First-principles data

Within DFT-r2SCAN, Ti2Fe2Zn (space group Immm) is found to have a colour CIELAB (L*) of 78, a colour CIELAB (a*) of 0.00, a colour CIELAB (b*) of 0.00 and a colour CIELAB (C*) of 0.00.

NaCaTaO4 (space group Cmcm) was studied in DFT-r2SCAN, where its distance to the next valence band equals 0.08 eV.

Hf5Mn4Rh (space group P4/mmm) was studied in DFT-r2SCAN, where its plasma frequency equals 2.81 eV, its rms Fermi velocity equals 2.57 ×10⁵ m/s, its resistivity times mean free path equals 17.7 ×10⁻¹⁶ Ω m², its lowest plasma frequency equals 1.27 eV, its highest plasma frequency equals 3.32 eV and its resistivity times mean free path along best axis equals 12.7 ×10⁻¹⁶ Ω m².

Within r2SCAN+rVV10, AgBiSBr2 (space group Cmcm) is found to have an energy above hull of 0.0 meV/atom, a cohesive energy of 2.92 eV/atom, a density of 6.54 g/cm³ and a formation energy with spin-orbit coupling of -0.506 eV/atom.